First-principles data

Within r2SCAN meta-GGA, v_Se[0] (7-fold site) in hexagonal CoNa₆Se₄ (P6₃mc) (44-atom host supercell) (remark: doubtful: a label or description may not fit the structure that was computed) is found to have a mean outward relaxation of the nearest neighbours around the defect of 0.326 Å.
Within DFT (PBEsol), a (110) slab of tetragonal NiSc₂La (P4/mmm) (4.6 Å thick layer) is found to have a specific surface energy of 1.04 J/m2.
Within TM, Ga5Al3N4P4 (R3m) is found to have a calculated electronic gap between occupied and empty levels of 0.000 eV.
monoclinic Ga₂Te₂Se (Cc) was studied in HSE06 hybrid DFT, where its average nearest-neighbor distance around Se (CN = 2) equals 2.359 Å and its average nearest-neighbor distance around Te (CN = 2) equals 2.659 Å.
Na2LiPSe4 (I-4) was studied in PET-OMAD-S+D3(BJ) (machine-learned potential), where its heat of formation equals -0.73 eV/atom.
triclinic AgZn₈Se₉ (P1) (closely spaced impurity pair) was studied in DFT-LDA (remark: doubtful: it includes the strain energy of another functional's geometry), where its pair association energy (negative favors association) equals -0.194 eV.
Within DFT-LDA, a (110) slab of Heusler Ni₂MgSb (10.8 Å thick layer) is found to have a work function Φ of 4.19 eV.
tetragonal Sn₂Pb₃SSe₄ (I4/mmm) was studied in DFT (PBEsol), where its lowest optical phonon frequency at Γ (imaginary shown as negative) equals 14.29 cm^-1.
Within HISS, a (110) slab of monoclinic NbInO₄ (C2/m) (11.1 Å thick layer) is found to have a calculated minimum direct band gap of 5.859 eV.
Within DFT (PBEsol), the (0001) surface of Ta3S4 (P63/m) (6.6 Å film) is found to have a specific surface energy of 1.19 J/m2.
monoclinic GaAlIn₄F₁₂ (C2/m) was studied in PET-MAD-S 1.6 (machine-learned potential), where its cell volume per atom equals 14.1 Å³/atom.
Fe substituting for Ag in hcp Ag (P63/mmc) (1 in 36) was studied in PBEsol+DMFT, where its largest persistent d-electron local moment in the paramagnet equals 2.750 Bohr magnetons and its max. d-shell μ_inst equals 2.818 Bohr magnetons.
hexagonal Co₃Nb₂Ge (P6₃/mmc) was studied in DFT-LDA (remark: doubtful: it includes the strain energy of another functional's geometry), where its heat of formation equals -0.40 eV/atom.
Within DFT (PBEsol), Mn substituting for V in HfTi3VN5 (R3m) (1 in 4) is found to have an electronic density of states near the Fermi level (within about 0.4 eV) of 0.446 states/eV per atom, a near-EF spin polarization of 6.20 %, a net μ_spin per cell of 3.362 Bohr magnetons and a maximum local spin moment of 2.240 Bohr magnetons.
Experiment gives As2S3 (P21/c) a band gap of 2.5 eV (monoclinic). Within optB86b-vdW, orpiment (As₂S₃) (P2₁/c) is found to have a calculated max. energy gap near EF of 1.818 eV and a calculated electronic gap between occupied and empty levels of 1.818 eV.
Within HSE06 hybrid DFT, LaIrIn4 (Pmma) (remark: doubtful: the average over energy may be far from the value at the Fermi level itself, and can even change the other way) is found to have an electronic density of states near the Fermi level (within about 0.4 eV) of 0.333 states/eV per atom.